Q: What does TASK give for PbSrTi2O6 (Fm-3m, No. 225) (remark: doubtful)?
A: The electron effective mass is 0.70 m₀.

Task: estimate the PBEsol result for ordered Na0.5Li0.5S (P3m1, No. 156) ((0001)-plane biaxial strain: +1.5%).
Answer: electron effective mass 0.54 m₀

Task: estimate the r2SCAN result for an isolated sheet of ordered ZrS1.25Se0.75 (both in-plane lattice constants changed by +0.8%) (remark: doubtful).
Answer: electron effective mass 0.47 m₀

Task: estimate the LDA result for ordered NaCl0.8I0.2 (P4/mmm, No. 123).
Answer: electron effective mass 0.35 m₀